Sc(cyclo[CCHCHCHCH]) adsorbed on Al/Sc-terminated Al3Sc(111) precovered with 10.3 N per nm², slab cell with a surface area of 1.16 nm²; rev-vdW-DF2 (remark: the surface itself rearranges; the layer rearranges into a higher form than its reference, and a lower one may exist; may include a further rebuilding of the surface); shortest adsorbate-surface Sc-Sc bond length: 3.03 angstrom; nearest-neighbour Sc_ads–Al_surf distance: 3.32 angstrom; nearest-neighbour C_ads–Al_surf distance: 1.98 angstrom; d_max(Sc-C) within the adsorbate: 2.51 angstrom; maximum C–C bond distance in the adsorbate: 1.44 angstrom